Q: What does TASK give for defect complex of an oxygen vacancy and an added hydrogen atom near the a-SiO2/a-InGaZnO4 heterointerface (model 2) (1.3 Å deep in a-InGaZnO4, measured from interface 2) (remark: one site in one model; the glass itself may hold the carrier; the passivant doesn't stay bonded at the defect; its depth differs with its charge; the same calculation in HSE06 missed its lab check)?
A: The ε(+3/+1) − E_VBM, a-InGaZnO4 is 2.10 eV.

Q: What does HSE give for Cu on Ga's site with added H near the interface of amorphous Al2O3 on amorphous InGaZnO4 (1.9 Å into the amorphous InGaZnO4 from interface 1) (remark: one site in one model; one charge is only metastable; the glass itself may hold the carrier; this method missed its lab check)?
A: The ε(0/-1) − E_VBM, a-InGaZnO4 is 2.96 eV.

Q: What does HSE give for interstitial H atom in the vicinity of the a-HfO2/a-InGaZnO4 interface (amorphous InGaZnO4 layer, 5.4 Å away from interface 2, bonded to 1 oxygen atom(s) when the charge is +1 and 1 when it is -1) (remark: one site in one model; one charge is only metastable; the H stays a proton, with its electrons on the stack's own atoms; its depth differs with its charge; this method missed its lab check)?
A: The ε(+1/0) − E_VBM, a-InGaZnO4 is 4.15 eV, the energy from the +1/0 transition level up to the amorphous InGaZnO4 CBM is -1.53 eV, the ε(+1/0) − E_VBM, a-HfO2 is 3.60 eV and the energy from the +1/0 transition level up to the amorphous HfO2 CBM is 1.96 eV.